Cu4Co3Ni [P4/mmm] / EAM (force field) / V/N: 11.4 Å^3/atom
Pb<sub>3</sub>Si<sub>7</sub> [R3m] / r2SCAN meta-GGA / V/N: 25.6 Å^3/atom